Crystal	Symmetry	Method	Result
WAgGa2	P4/mmm	vdW-DF3-opt1	V/N 15.5 Å3/atom
RuIrNiAl3	P3m1	DFT (PBEsol)	formation energy -0.77 eV atom⁻¹